Calculated properties

ordered LiBr$_{0.5}$I$_{0.5}$ [I$\bar{4}$2d, #122] was studied in r2SCAN, where its hole mass (harmonic mean over directions) equals 1.470 m_e.
Within PBEsol, Cs$_2$RuO$_2$Cl$_4$ [I4/mmm, #139] is found to have a hole mass (harmonic mean over directions) of 3.346 m_e.